compound, space group, system, functional, remark, result
"ZrO₂ in the polar orthorhombic phase (space group Pca2_1, No. 29) with uncompensated V_O on 3.12% of O sites", -, "stress-free, Zr32O62 cell", r2SCAN+rVV10, -, mean Bader charge on Zr atoms 2.61 e; mean Bader charge on O atoms -1.35 e
a-SiO₂ with a surface OH coverage of 4.1 per nm², -, "reaction [C2H3O2]* + Ru(cymene)(chd) → [C2H3O2]Ru(cymene)* + chd (Ru(cymene)(chd) = (1,3-cyclohexadiene)(p-cymene)ruthenium) at a full inhibitor layer of acetic acid (bound by AcOH + OH* → C2H3O2* + H2O; 3.4 per nm²), 1.45 nm² cell, gas at 10 Pa", transition-state theory on HSE06-D3(BJ)//r2SCAN+rVV10, "not checked against measurements; from a constrained structure, not a true saddle; one patch of a glass that a learned potential made; the products lie above the transition state; the slab has a lower form; with estimated vibrations", Arrhenius Ea of the reaction from the adsorbed state at 250 °C 3.17 eV; log10(k/s⁻¹) from the adsorbed state at 250 °C -18.3; log10 of the reaction probability per surface collision at 250 °C -32.6
"(OH + H)/Si(100)-(2×1) (1 OH and 1 H per dimer, all OH on the same side of the row)", -, "inhibitor layer of butanethiol (bound by BuSH + OH* → C4H9S* + H2O), 1.18 nm² cell, 0.8 molecules per nm²", r2SCAN+rVV10, this layer may not form, "slab E_HOMO (vacuum level = 0) -4.84 eV; lowest unoccupied state of the slab, referenced to vacuum -3.26 eV"
"In-Ga-Zn oxide (amorphous, 3:1:2 metal atomic ratio)", -, "O atom (bonded to 1 In and 2 Ga; 2.74 Å from the defect) at an O vacancy (charge 0; the missing O was bonded to 2 In, 1 Ga and 1 Zn; nearest metals In at 1.5 Å, In at 1.7 Å, Ga at 2.3 Å, Zn at 2.9 Å and Ga at 3.4 Å)", LAK on r2SCAN geometries, such values missed their lab check; a learned potential made the glass; includes a lasting rearrangement of the glass, C_Q (e²qQ/h) of ¹⁷O 5.24 MHz
zinc-blende GaP, F4̄3m, H(P) center, r2SCAN with HSE06 band edges, -, (+2/0) defect level above the top of the valence band 0.74 eV; (+2/0) defect level below the bottom of the conduction band 1.52 eV
zinc-blende AlAs, F-43m, "Li on Al's site, charge -2", PBEsol (partly with r2SCAN force constants) + T-matrix, not checked against measurements; the defect's scattering is probably a little low; a weak resonance can come from the cell's size; the change in the bonds probably reaches beyond the atoms calculated, resonance frequency for phonon scattering 4.1 THz
amorphous ternary oxide containing indium and zinc in a mole ratio of 1 to 3, -, "Zn atom (neighbours O at 1.93, 1.93, 2.00 and 2.00 Å; nearest metal Zn at 2.82 Å; 2.71 Å from the defect) at an O vacancy holding two H (charge +1; as two H on metals; the missing O was bonded to 4 Zn; nearest metals Zn at 1.7 Å, Zn at 2.0 Å, Zn at 2.5 Å, Zn at 3.2 Å and Zn at 3.5 Å)", HSE06 on r2SCAN geometries, a learned potential made the glass; the structure isn't a minimum in HSE06; this form is never the stable one in HSE06, s-like net spin within the atom's PAW radius -0.002 electrons; α minus β p-electron population in the atom's PAW sphere -0.003 electrons; spin-up minus spin-down d occupation in the atom's PAW sphere 0.003 electrons
C, Fd-3m, "vacancy of C, net spin 0 μB at charge +2 and 1 μB at charge +1", HISS, "such barriers missed their lab check, and real ones can be far lower", "classical barrier for hole capture at charge state +1 (configuration-coordinate diagram) 0.05 eV; ΔEb for h⁺ capture (Marcus), initial charge state +1 0.06 eV"
bare Ru(0001) surface, -, "reaction Ru(tmm)(CO)3 → Ru(tmm)(CO)2* + CO* (Ru(tmm)(CO)3 = tricarbonyl(trimethylenemethane)ruthenium) at a full inhibitor layer of iodoethane (bound by EtI → C2H4* + I* + ½ H2; 2.5 per nm²), less one molecule per cell,, 1.57 nm² cell", optB88-vdW//r2SCAN+rVV10, "not checked against measurements; from a constrained structure, not a true saddle; the inhibitors move aside, over an unknown barrier", "transition-state level, with the zero of energy at the separated reactants -2.40 eV; energy barrier with respect to the adsorbed state 0.32 eV; inhibitor-induced shift in transition-state energy (inhibited minus uninhibited surface, each at its best site) 0.75 eV"
*SiH₂ → *SiH + *H on CoSi₂(111) (Si-terminated), -, -, harmonic transition-state theory on rev-vdW-DF2, this method missed its lab check on barriers, "decadic logarithm of the forward rate coefficient in s⁻¹ at 200 °C 3.8; decadic logarithm of the forward rate coefficient in s⁻¹ at 300 °C 5.4; decadic logarithm of the forward rate coefficient in s⁻¹ at 400 °C 6.5; 300 °C reverse rate constant per site at unit coverages, log10(k/s⁻¹) 3.4"
cubic Nb, Im3̄m, "vacancy-assisted diffusion of substitutional Mo on Nb sites, path: the lowest for long-range travel", DFT-r2SCAN, an unconfirmed saddle, migration energy ΔEm 1.18 eV
lone rhodium adatom at a B step on Rh(111) whose edge has antimony in every second site, -, -, transition-state theory on r2SCAN+rVV10 with PBEsol's prefactor, "this method missed its lab check on barriers; the adatom is metastable, as it's lower once it enters or rearranges the surface; the slab's magnetism may be an artefact; the added element's arrangement is assumed", rate constant k(25 °C) per path for descent of the step by hopping 7.4e-06 s⁻¹; rate constant k(100 °C) per path for descent of the step by hopping 0.022 s⁻¹; rate constant k(250 °C) per path for descent of the step by hopping 190 s⁻¹; rate constant k(400 °C) per path for descent of the step by hopping 29000 s⁻¹